Calculated properties

alpha-GeTe (R3m), Pd$_\text{i}$
functional: DD-RSH-CAM
closest palladium–germanium distance, charge state 0: 2.54 angstrom

diamond-cubic Ge (Fd$\bar{3}$m), Pd$_\text{Ge}$
functional: DD-RSH-CAM
closest palladium–germanium distance, charge state 0: 2.36 angstrom
Pd displacement from the ideal lattice site, charge state 0: 0.23 angstrom
closest palladium–germanium distance, charge state -1: 2.36 angstrom
Pd displacement from the ideal lattice site, charge state -1: 0.13 angstrom
closest palladium–germanium distance, charge state -2: 2.34 angstrom
Pd displacement from the ideal lattice site, charge state -2: 0.02 angstrom